Computed values

rhombohedral Hg6CdS7 in No. 160 / PET-MAD-S 1.6 (machine-learned potential) / energy of formation -0.31 eV per atom
monoclinic tantalum oxide triiodide in No. 12 / r²SCAN+D3(BJ)-ATM / calculated band gap 1.23 eV
rock-salt TaC in Fm-3m, +2.25% shear strain between [001] and [110] / GGA-PBEsol / electron-phonon coupling constant λ 0.767 / electrons' mean free path at 300 K 4.719 nm [measured: unstrained TaC (Fm-3m): electron–phonon coupling constant 0.62]
Si2SnGe in Cc, +2% uniaxial strain along [001], other dimensions held / HSEsol (remark: without LO-TO splitting) / top optical phonon 481 cm⁻¹
hexagonal VTi2Ta2N5 in No. 187 / r²SCAN / resistivity at 300 K 84.6 μΩ cm
KRbLaYTe4 in P2/m / r²SCAN / mean electronic relative permittivity 5.612 / long-wavelength refractive index (mean over directions) 2.369
MgCu2In in Fm-3m / mBEEF / volume 15.5 Å³ per atom
GaPOS3 in P1, +2.4% uniaxial strain along [001], other dimensions held / GW (G₀W₀@HSE06) / calculated smallest direct gap 5.295 eV
KYIn2I3Cl3 in P1 / PET-OMAD-S (machine-learned potential) / shear modulus (Hill average) 3.40 GPa / Young's modulus (Hill average) 9.35 GPa / highest zone-centre vibration of the computed cell 252.7 cm⁻¹ / Poisson's ratio (Hill average) 0.377 / longitudinal speed of sound in a polycrystal 2.111 km/s / transverse speed of sound in a polycrystal 0.939 km/s
chalcostibite copper antimony disulphide, uniaxial strain ε = -1% along [001] / r²SCAN+rVV10 / calculated band gap 0.94 eV [measured: CuSbS2 (Pnma): band gap 1.5 eV (direct, p-type)]
trigonal Zn2Pb2S3Te in No. 156 / r²SCAN / volume 28.4 Å³ per atom
LaMn2Ga2C in P4/mmm / r²SCAN / volume 16.1 Å³ per atom
MgY2 in P4/mmm / GGA-PBEsol / resistivity from phonons at 300 K (in the basal plane) 84.67 μΩ cm / resistivity from phonons at 300 K (along c) 111.5 μΩ cm / electron-phonon coupling constant λ 0.608 / electrons' mean free path at 300 K 2.035 nm
trigonal Ru2Nb2TiN5 in No. 156 / LDA (remark: doubtful: it includes the strain energy of another functional's geometry) / energy of formation -0.72 eV per atom
rhombohedral ZnCdSeTe in No. 160, (10-10) plane strained biaxially by -0.8% / LDA / volume 27.5 Å³ per atom
cubic In2AuPd in No. 225, lattice fixed to that of PdNiIn2 / HSE / calculated band gap 0.00 eV
trigonal B2Al4P5As in No. 156 / SevenNet-0 (machine-learned potential) / shear modulus (Hill average) 34.19 GPa / Young's modulus (Hill average) 91.12 GPa / elastic constant C11 131.2 GPa / elastic constant C12 65.47 GPa / elastic constant C13 60.40 GPa / elastic constant C33 188.2 GPa
tetragonal AgZnCa4 in No. 97 / r²SCAN+rVV10 / volume 30.6 Å³ per atom
orthorhombic Hg5S2Se3 in No. 44 / MS1 / calculated band gap 0.00 eV
Fe2Si in P-3m1, +0.5% biaxial strain in the (0001) plane / WC / density of states within about 0.2 eV of the Fermi level 0.561 states/eV per atom / spin polarisation near the Fermi level 57.38 % / largest spin moment on one atom 2.519 μB
cubic BaPO3 in No. 225 / vdW-DF2 / volume 13.1 Å³ per atom
tetragonal Ge2N2O in No. 139 / SevenNet-l3i5 (machine-learned potential) (remark: doubtful: the cell is unstable against strain in DFT) / elastic constant C11 159.8 GPa / elastic constant C12 199.1 GPa / elastic constant C13 61.81 GPa / elastic constant C33 233.6 GPa / elastic constant C44 32.31 GPa
GaAl4BN6 in Cm / rMS-RPBEl / calculated smallest direct gap 3.782 eV
hexagonal ZnNb5 in No. 189 / HSE / volume 17.7 Å³ per atom